According to HSE12s+SOC, ordered Sr2MgSb1.5As0.5 [Cm] has a theoretical smallest valence-to-conduction band gap at the same k-point of 1.413 eV.
According to LDA, MgBeZn2Se4 [P3m1] has a theoretical smallest valence-to-conduction band gap at the same k-point of 1.667 eV.
According to HSE06, AlY2LuO6 [P3m1] has a theoretical smallest valence-to-conduction band gap at the same k-point of 4.812 eV.
According to HSE06, AlB2N3 [I-4m2] (+2.25% (110) biaxial strain, out-of-plane dimension fixed) has a theoretical smallest valence-to-conduction band gap at the same k-point of 5.009 eV.
According to GW (G₀W₀@r²SCAN), platinum dioxide (PtO2) [P63mc] (+2% equibiaxial strain in (0001)) has a theoretical smallest valence-to-conduction band gap at the same k-point of 3.171 eV.
At the evGW@r²SCAN level, Ca2PN3 [Cmc21] shows a theoretical smallest valence-to-conduction band gap at the same k-point of 4.498 eV.
According to HSE06, AsPO4 [Cmcm] has a theoretical smallest valence-to-conduction band gap at the same k-point of 5.663 eV and a hole conductivity effective mass (directional harmonic mean) of 0.708 m0.
According to HSE06, GaAl4BP6 [Cm] has a theoretical smallest valence-to-conduction band gap at the same k-point of 1.877 eV.
According to HSE06, Cs2HgPo2 [C2/m] (under uniaxial strain of +1.5% in the [001] direction) has a theoretical smallest valence-to-conduction band gap at the same k-point of 1.837 eV.
According to PBEsol, rock-salt zinc oxide (under uniaxial strain of -0.5% in the [111] direction) has a theoretical smallest valence-to-conduction band gap at the same k-point of 2.197 eV. In experiments on unstrained ZnO (hexagonal, P63mc), the band gap is 3.35 eV.
At the r2SCAN level, NaAgCdGeSe4 [I-4] (under uniaxial strain of +1% in the [100] direction) shows a theoretical smallest valence-to-conduction band gap at the same k-point of 1.288 eV.
At the HSE06 level, Au6As2O6SeS [R3] (at the lattice parameters of Ag6As2O6SeS) shows a theoretical smallest valence-to-conduction band gap at the same k-point of 2.162 eV.
According to HSE06, GaAl2P3 [Imm2] has a theoretical smallest valence-to-conduction band gap at the same k-point of 2.632 eV.
According to PBEsol, Sr3BrCl5 [Amm2] (at the lattice parameters of Ba3BrCl5) has a theoretical smallest valence-to-conduction band gap at the same k-point of 4.582 eV.
According to r2SCAN, AgBS2 [I-42d] (-2% equibiaxial strain in (001)) has a theoretical smallest valence-to-conduction band gap at the same k-point of 2.525 eV.
According to HLE16, Sr2Hf3S8 [C2/m] has a theoretical smallest valence-to-conduction band gap at the same k-point of 2.102 eV.